First-principles data

DFT-r2SCAN predicts that SrLaPd4Si4 (No. 123) has an atomic volume of 18.4 Å3/atom.